Calculated properties

compound; space group; theory; intrinsic thermopower at 300 K with a scattering rate proportional to the density of states [uV/K]; intrinsic thermopower at 600 K with a scattering rate proportional to the density of states [uV/K]; intrinsic thermopower at 900 K with a scattering rate proportional to the density of states [uV/K]
CuIn2AsTe2; I-4m2, No. 119; HSE06 + SOC; -738; -361; -236